Calculations on SiGe$_7$ (space group P$\bar{4}$m2) (ε_[001] = -3%, uniaxial) with AM05 yield an E$_{strained}$ − E$_{unstrained}$ of 5.994 meV/atom and a σ$_{uniaxial}$ (tensile > 0) of -2.678 GPa.
With HSE06 hybrid DFT, we obtain for NiPdSb$_4$ (space group P4/mmm) an average DOS within approximately ±0.2 eV of the Fermi level of 0.234 states/eV per atom.